DFT results

Formula	Symmetry	System	Functional	Remark	Ba-O bond length (most elongated bond of this type) under a tensile strain of 12.5% [Å]	Ba-O bond length (most elongated bond of this type) under a tensile strain of 15% [Å]	Ba-O bond length (most elongated bond of this type) under a tensile strain of 17.5% [Å]	Ba-O bond length (most elongated bond of this type) under a tensile strain of 20% [Å]	Ba-O bond length (most elongated bond of this type) under a tensile strain of 22.5% [Å]	Ba-O bond length (most elongated bond of this type) under a tensile strain of 25% [Å]
tetragonal BaO₃Ti	P4mm	tetragonal perovskite structure, in tension along [001], other stresses relaxed	DFT-r2SCAN	in r2SCAN the structure is unstable, or nearly so, even before it's strained; the structure may change to another form before the highest stress	2.791	2.795	2.802	2.811	2.821	2.834